Simulation summary

crystal, space group, system, method, calculated band gap [eV], expt.
Y₃MoO₆, R3̄, -, DFT-PBEsol, 0.82, -
AuAgInSn₃, Pmm2, -, DFT-HSE06, 0.00, -
rock-salt lead selenide, -, at 4 GPa, DFT-HSE06, 0.51, "PbSe (cubic, Fm-3m) at ambient pressure: band gap = 0.27 eV (300 K)"
Zr₂VB₄, Immm, +2.4% biaxial strain in the (001) plane, DFT (LDA), 0.00, -